Calculated properties

formula & case & functional & remark & result \\
\hline
cubic diamond (C) & defect pair of substitutional N and substitutional O (N_C–O_C), charge 0, spin 1/2, about Cs symmetry, nucleus: C with 3 C at 1.47 to 1.49 Å, with the most spin & HSE & - & isotropic ¹³C hyperfine coupling a 176 MHz; axial ¹³C hyperfine coupling b (A∥ = a + 2b) 77.3 MHz; net spin on the atom (in its Voronoi cell) 0.653 electrons; net s spin on the atom (in its PAW sphere) 0.038 electrons; net p spin on the atom (in its PAW sphere) 0.423 electrons \\
beta-SiC & Fe on the Si site (Fe_Si), 3C polytype, charge +1, spin 1/2, about D2d symmetry, nucleus: C with 4 Si at 1.89 Å, 4.74 Å from the atom with the most spin, mean of 8 alike & DD-PBE0 on HSE06 geometries & the ground state is unsure; may be spin-contaminated & isotropic ¹³C hyperfine coupling a -0.95 MHz; axial ¹³C hyperfine coupling b (A∥ = a + 2b) -0.62 MHz; net spin on the atom (in its Voronoi cell) -0.007 electrons \\